PBEsol ΔSCF on r2SCAN+rVV10 geometries predicts that a C atom (in C2H5S; bonded to 3 H and C) of the adsorbed product of the step OH* + EtSH → SEt* + H2O on α-cristobalite SiO₂(101) with 4.9 Q³ silanols/nm² (θ = 0.61 nm⁻²) (remark: not checked against measurements; the product may have lower forms) has a core-level C 1s binding-energy shift (relative to C bonded to 3 H and C in gaseous EtSH) of -0.54 eV.